First-principles data

| crystal | space group | functional | result |
|---|---|---|---|
| Cr2(PO4)(P2O7) | C2/c, monoclinic | r²SCAN+U | rms displacement along one axis at 0 K (Cr) 0.037 Å; rms displacement along one axis at 0 K (P) 0.039 Å; rms displacement along one axis at 0 K (O) 0.057 Å |
| scandium indium iridium oxide (ScInIrO6) | P-31c, trigonal | DFT (r2SCAN) | rms displacement along one axis at 0 K (Sc) 0.043 Å; rms displacement along one axis at 0 K (In) 0.033 Å; rms displacement along one axis at 0 K (Ir) 0.026 Å; rms displacement along one axis at 0 K (O) 0.054 Å |
| NbO(PO4) | Pna21 | DFT (r2SCAN) | rms displacement along one axis at 0 K (Nb) 0.033 Å; rms displacement along one axis at 0 K (P) 0.038 Å; rms displacement along one axis at 0 K (O) 0.063 Å |
| SrSbAsO6 | P312, trigonal | DFT (r2SCAN) | rms displacement along one axis at 0 K (Sr) 0.041 Å; rms displacement along one axis at 0 K (Sb) 0.030 Å; rms displacement along one axis at 0 K (As) 0.033 Å; rms displacement along one axis at 0 K (O) 0.054 Å |
| Ba2CuTeO6 | P-1, triclinic | DFT (r2SCAN) | rms displacement along one axis at 0 K (Ba) 0.038 Å; rms displacement along one axis at 0 K (Cu) 0.041 Å; rms displacement along one axis at 0 K (Te) 0.029 Å; rms displacement along one axis at 0 K (O) 0.061 Å |
| PdGaTeO6 | C2/c | DFT (r2SCAN) | rms displacement along one axis at 0 K (Pd) 0.031 Å; rms displacement along one axis at 0 K (Ga) 0.037 Å; rms displacement along one axis at 0 K (Te) 0.028 Å; rms displacement along one axis at 0 K (O) 0.052 Å |
| ZnCr2Se2S2 | F-43m, cubic | DFT (r2SCAN) | rms displacement along one axis at 0 K (Zn) 0.045 Å; rms displacement along one axis at 0 K (Cr) 0.042 Å; rms displacement along one axis at 0 K (Se) 0.039 Å; rms displacement along one axis at 0 K (S) 0.048 Å |
| magnesium chromium oxide (MgCrO4) | Cmcm, orthorhombic | DFT (r2SCAN) | rms displacement along one axis at 0 K (Mg) 0.053 Å; rms displacement along one axis at 0 K (Cr) 0.038 Å; rms displacement along one axis at 0 K (O) 0.059 Å |
| Ag2GeF6 | P21/c | DFT (r2SCAN) | rms displacement along one axis at 0 K (Ag) 0.054 Å; rms displacement along one axis at 0 K (Ge) 0.046 Å; rms displacement along one axis at 0 K (F) 0.074 Å |
| strontium calcium copper oxide (Sr3CaCu2O6) | Cm, monoclinic | DFT (r2SCAN) | rms displacement along one axis at 0 K (Sr) 0.037 Å; rms displacement along one axis at 0 K (Ca) 0.048 Å; rms displacement along one axis at 0 K (Cu) 0.039 Å; rms displacement along one axis at 0 K (O) 0.059 Å |
| CaPtO3 | Pnma | DFT (r2SCAN) | rms displacement along one axis at 0 K (Ca) 0.046 Å; rms displacement along one axis at 0 K (Pt) 0.025 Å; rms displacement along one axis at 0 K (O) 0.056 Å |
| Sc2GeO5 | C2/c, monoclinic | DFT (r2SCAN) | rms displacement along one axis at 0 K (Sc) 0.040 Å; rms displacement along one axis at 0 K (Ge) 0.034 Å; rms displacement along one axis at 0 K (O) 0.055 Å |
| luzonite-type InGa3N4 | - | DFT (r2SCAN) | rms displacement along one axis at 0 K (In) 0.032 Å; rms displacement along one axis at 0 K (Ga) 0.036 Å; rms displacement along one axis at 0 K (N) 0.049 Å |
| Nd2Co(SO4)2(TeO3)2 | P-1 | r²SCAN+U | rms displacement along one axis at 0 K (Nd) 0.034 Å; rms displacement along one axis at 0 K (Co) 0.042 Å; rms displacement along one axis at 0 K (Te) 0.036 Å; rms displacement along one axis at 0 K (S) 0.043 Å; rms displacement along one axis at 0 K (O) 0.063 Å |
| Cs2NaErCl6 | Fm-3m | r²SCAN+rVV10 | rms displacement along one axis at 0 K (Cs) 0.053 Å; rms displacement along one axis at 0 K (Na) 0.067 Å; rms displacement along one axis at 0 K (Er) 0.037 Å; rms displacement along one axis at 0 K (Cl) 0.070 Å |
| zirconium vanadium germanide (ZrVGe) | I4/mmm, tetragonal | DFT (r2SCAN) | rms displacement along one axis at 0 K (Zr) 0.034 Å; rms displacement along one axis at 0 K (V) 0.041 Å; rms displacement along one axis at 0 K (Ge) 0.036 Å |